compound  space group  case  functional  remark  result
borophosphosilicate glass (BPSG) with 3 B and 2 P atoms per 14 Si atoms (Si28B6P4O75 cell)  -  reaction P-O + H2O → P-OH + H-O of one molecule with one P-O bond, at one 1.58 Å bond picked for a low product, with the attacked P bonded to 4 O, and the leaving O to 1 P and 1 Si at an angle of 122° to the bond  PBE0-D3(BJ) on r²SCAN+rVV10 geometries  the glass is a bond-switching model  computed Γ-point band gap of the cell before the molecule is introduced 7.63 eV; computed Γ-point band gap of the supercell in the pre-reaction complex 7.70 eV; computed zone-center band gap of the transition-state supercell 7.35 eV; computed product-state energy gap of the cell at the Gamma point 7.53 eV
Sn-substituted, otherwise H-terminated Ge(001)-2×1 (a single Sn, paired with the first atom in its dimer)  -  reaction Cl* + H* → HCl(g) (recombinative desorption) at neighbouring atoms of two dimers in one row (Ge-Cl and Ge-H), 2.56 nm² cell  r²SCAN+rVV10  this method missed its lab check on barriers; no saddle was found  barrier height 2.29 eV
amorphous SiO2 with 4.1 OH per nm²  -  reaction O-H* + RuO4 → O-RuO3(OH)* at a full inhibitor layer of pivalic acid (bound by tBuCOOH + OH* → C5H9O2* + H2O; 2.8 per nm²), 1.45 nm² cell  r²SCAN+rVV10  one patch of a glass that a learned potential made; the slab has a lower form  shorter reacting H–O bond distance at the saddle point 1.10 Å; d_long(H-O) of the reacting pairs at the TS 1.36 Å; reacting Ru–O bond distance at the saddle point 2.25 Å
gaseous NHMe  -  name: methylaminyl radical  PBE0-D3(BJ)//ωB97X-D3(BJ)  this method's mean absolute error is over its lab check's limit  adiabatic electron affinity 0.27 eV
rutile GeO2  P42/mnm  Ti migration by the vacancy mechanism, path: the lowest for long-range travel along one line, on Ge's site, paired with a vacancy of Ge, charge -4  DFT (r2SCAN)  a rival form or path lies close; not checked against measurements  lowest eigenvalue of the saddle-point elastic dipole tensor relative to the orientation-averaged ground state (positive for lattice expansion) -5.2 eV; middle eigenvalue of ΔP = P_saddle − ⟨P_ground state⟩, with ⟨ ⟩ the average over orientations (positive for lattice expansion) 0.8 eV; maximum eigenvalue of the elastic dipole difference P_saddle − ⟨Pgs⟩, with ⟨ ⟩ the average over orientations (positive = expansive) 18.0 eV
clean Si0.5Ge0.5(001)-2×1  -  band of the Si-H stretch of SiH bonded to two Ge and Si (one mode per cell) at the reacting site after the step SiH2Cl2(g) → SiHCl2* + H* (at the two atoms of one dimer (bare Si and bare Si)), 2.5 nm² cell  r²SCAN+rVV10  the product may have lower forms  harmonic wavenumber 2160 cm⁻¹; fundamental frequency in the Morse oscillator model 2081 cm⁻¹; harmonic freq. (deuterated, H → D) 1554 cm⁻¹
missing oxygen atom in amorphous In-Ga oxide with an In-to-Ga atomic ratio of 1:2  -  180-atom sample no. 5  HISS  a learned potential made the glass; not checked against measurements; the highest saddle's energy is only estimated  percolation threshold energy for long-range hopping above the most stable site, charge state +2 1.55 eV
elementary step Rh(CF3C(O)CC(CF3)O)(ads) → Rh(ads) + CF3C(O)CC(CF3)O(ads) on the Rh(211) surface  -  -  rev-vdW-DF2  this method missed its lab check; an earlier saddle may be higher  ETS − EIS, with the adsorbed reactant as initial state 0.55 eV
Si(111) with a monolayer of H (one on each outermost Si atom)  -  etch step (*Si)3Si• + HCl(g) → (*Si)3SiCl + H(g) (the dangling bond taking Cl from HCl), 1.15 nm² cell  r²SCAN+rVV10  this method missed its lab check on barriers; semilocal DFT tends to lower or remove radicals' barriers  barrier height ΔE‡ above the adsorbed pre-reaction complex 0.69 eV; ETS (relative to separated reactants) 0.49 eV; energy barrier for the back reaction from the adsorbed product complex 0.23 eV
SiCl4 adsorbed on bare β-Ga2O3(010)  -  coverage 0.73 per nm², intact  RPBE-D3//r²SCAN+rVV10  not checked against measurements; the surface is metastable, as it has a lower form; at best metastable, as a reacted form is lower in r2SCAN+rVV10  adsorption energy E_ads (negative = exothermic) -1.36 eV
Mo deposition on an Mo(321) substrate by thermal ALD with sequential exposures to MoCl5 and then SiH4  -  doses: 10 Pa for 2 s then 100 Pa for 10 s, with 5 s purges  a mean-field microkinetic model on r²SCAN+rVV10//rev-vdW-DF2 (worse than guessing on published processes)  this model missed its lab check; every site acts as a step edge in the model; some by-products' volatility is assumed; no growth of Mo; that may be false, as this functional puts deposition too far uphill  net per-cycle Mo growth at 100 °C 0.00 atoms/nm²; net per-cycle Mo growth at 200 °C 0.016 atoms/nm²
single Au adatom on a suspended As monolayer with the buckled hexagonal structure  -  -  dielectric-dependent range-separated hybrid r²SCAN  -  preferred charge state when the Fermi level lies at the middle of the band gap 0.00 e; upper end of the range of stable charges 1 e; lowest accessible stable charge state q -1 e
β-Si3N4  P63/m  C on N's site, charge -1, on the N site with 3 Si at 1.73 to 1.74 Å  DFT (r2SCAN)  such values missed their lab check  initial-state N 1s core-level shift ΔEB with respect to the perfect crystal for the atom at 2.8 Å from the defect centre -0.74 eV; mean initial-state N 1s binding energy shift of 8 atoms at 2.9 Å from the defect centre, relative to the pristine crystal -0.69 eV; mean initial-state N 1s binding energy shift of 2 atoms at 3.2 Å from the defect centre, relative to the pristine crystal -0.51 eV
PF2(ads) → PF(ads) + F(ads) on the Ru(0001) surface  -  -  r²SCAN+rVV10//rev-vdW-DF2  the same calculation in rev-vdW-DF2 missed its lab check  ETS − EIS, with the adsorbed reactant as initial state 0.70 eV
MoO2I2 + HCl → MoO2ClI + HI (gas-phase protonolysis)  -  -  r²SCAN-D4//ωB97X-D3(BJ)  the same calculation in ωB97M-V missed its lab check on activation energies  ΔH‡(298 K) relative to separated reactants on the singlet surface 45.4 kJ mol⁻¹
Chevrel phase CaMo6S8  -  r2SCAN structure  PBEsol + Boltzmann transport with a constant mean free path  not checked against measurements  transverse ordinary magnetoresistance Δρ/ρ0 (three-axis mean, B × mean free path = 100 T·nm) 1.4 %; transverse ordinary magnetoresistance Δρ/ρ0 (three-axis mean, B × mean free path = 1000 T·nm) 44 %; three-axis-averaged longitudinal orbital magnetoresistance at Bλ = 100 T·nm 0.81 %; three-axis-averaged longitudinal orbital magnetoresistance at Bλ = 1000 T·nm 24 %